According to LAK on r2SCAN geometries, an In atom (bonded to 6 O at 2.10 to 2.55 Å) in a-InGaZnO4 (low density, 5.53 g/cc) (defect-free, melt-quenched sample 1) (remark: such values missed their lab check, which had only other elements; a learned potential made the glass) has a C_Q (e²qQ/h) of ¹¹⁵In of 226 MHz.